Calculated properties

| Compound | System | Method | Remark | Result |
|---|---|---|---|---|
| gaseous Pt(O2CH)2 | name: bis(formato)platinum | G0W0@ωB97X-D3(BJ)//ωB97X-D3(BJ) | not checked against measurements | electron binding energy of occupied level 1, numbered downward from the highest with degenerate levels taken together 9.6 eV; electron binding energy of occupied level 2, numbered downward from the highest with degenerate levels taken together 9.6 eV; electron binding energy of occupied level 3, numbered downward from the highest with degenerate levels taken together 10.0 eV; electron binding energy of occupied level 4, numbered downward from the highest with degenerate levels taken together 10.6 eV; electron binding energy of occupied level 5, numbered downward from the highest with degenerate levels taken together 12.0 eV; electron binding energy of occupied level 6, numbered downward from the highest with degenerate levels taken together 12.2 eV |
| gaseous WO2(NEt2)2 | name: bis(diethylamido)dioxotungsten | G0W0@ωB97X-D3(BJ)//ωB97X-D3(BJ) | not checked against measurements | electron binding energy of occupied level 1, numbered downward from the highest with degenerate levels taken together 8.4 eV; electron binding energy of occupied level 2, numbered downward from the highest with degenerate levels taken together 9.5 eV; electron binding energy of occupied level 3, numbered downward from the highest with degenerate levels taken together 10.3 eV; electron binding energy of occupied level 4, numbered downward from the highest with degenerate levels taken together 10.7 eV; electron binding energy of occupied level 5, numbered downward from the highest with degenerate levels taken together 11.8 eV; electron binding energy of occupied level 6, numbered downward from the highest with degenerate levels taken together 11.9 eV |
| gaseous GeCl3(NHMe) | name: trichloro(methylamino)germane | G0W0@ωB97X-D3(BJ)//ωB97X-D3(BJ) | - | electron binding energy of occupied level 1, numbered downward from the highest with degenerate levels taken together 10.2 eV; electron binding energy of occupied level 2, numbered downward from the highest with degenerate levels taken together 11.9 eV; electron binding energy of occupied level 3, numbered downward from the highest with degenerate levels taken together 12.1 eV; electron binding energy of occupied level 4, numbered downward from the highest with degenerate levels taken together 12.3 eV; electron binding energy of occupied level 5, numbered downward from the highest with degenerate levels taken together 12.6 eV; electron binding energy of occupied level 6, numbered downward from the highest with degenerate levels taken together 13.8 eV |
| gaseous In(OMe) | name: methoxoindium | G0W0@ωB97X-D3(BJ)//ωB97X-D3(BJ) | - | electron binding energy of occupied level 1, numbered downward from the highest with degenerate levels taken together 8.9 eV |
| gaseous SiMe2(NHtBu) | name: (tert-butylamido)dimethylsilicon | G0W0@ωB97X-D3(BJ)//ωB97X-D3(BJ) | not checked against measurements | electron binding energy of occupied level 1, numbered downward from the highest with degenerate levels taken together 6.9 eV; electron binding energy of occupied level 2, numbered downward from the highest with degenerate levels taken together 9.0 eV; electron binding energy of occupied level 3, numbered downward from the highest with degenerate levels taken together 9.7 eV; electron binding energy of occupied level 4, numbered downward from the highest with degenerate levels taken together 10.8 eV; electron binding energy of occupied level 5, numbered downward from the highest with degenerate levels taken together 11.0 eV; electron binding energy of occupied level 6, numbered downward from the highest with degenerate levels taken together 11.4 eV |
| gaseous W(CO)4(NH3) | name: amminetetracarbonyltungsten | G0W0@ωB97X-D3(BJ)//ωB97X-D3(BJ) | not checked against measurements | electron binding energy of occupied level 1, numbered downward from the highest with degenerate levels taken together 7.3 eV; electron binding energy of occupied level 2, numbered downward from the highest with degenerate levels taken together 7.5 eV; electron binding energy of occupied level 3, numbered downward from the highest with degenerate levels taken together 13.2 eV; electron binding energy of occupied level 4, numbered downward from the highest with degenerate levels taken together 13.4 eV; electron binding energy of occupied level 5, numbered downward from the highest with degenerate levels taken together 13.8 eV; electron binding energy of occupied level 6, numbered downward from the highest with degenerate levels taken together 14.1 eV |
| gaseous GeMeEt | name: ethyl(methyl)germanium | G0W0@ωB97X-D3(BJ)//ωB97X-D3(BJ) | - | electron binding energy of occupied level 1, numbered downward from the highest with degenerate levels taken together 8.2 eV; electron binding energy of occupied level 2, numbered downward from the highest with degenerate levels taken together 10.1 eV; electron binding energy of occupied level 3, numbered downward from the highest with degenerate levels taken together 12.6 eV; electron binding energy of occupied level 4, numbered downward from the highest with degenerate levels taken together 12.9 eV; electron binding energy of occupied level 5, numbered downward from the highest with degenerate levels taken together 14.1 eV; electron binding energy of occupied level 6, numbered downward from the highest with degenerate levels taken together 15.2 eV |
| gaseous PI | name: phosphorus monoiodide | G0W0@ωB97X-D3(BJ)//ωB97X-D3(BJ) | not checked against measurements | electron binding energy of occupied level 1, numbered downward from the highest with degenerate levels taken together 9.0 eV; electron binding energy of occupied level 2, numbered downward from the highest with degenerate levels taken together 10.6 eV; electron binding energy of occupied level 3, numbered downward from the highest with degenerate levels taken together 11.4 eV; electron binding energy of occupied level 4, numbered downward from the highest with degenerate levels taken together 11.5 eV; electron binding energy of occupied level 5, numbered downward from the highest with degenerate levels taken together 12.0 eV; electron binding energy of occupied level 6, numbered downward from the highest with degenerate levels taken together 16.7 eV |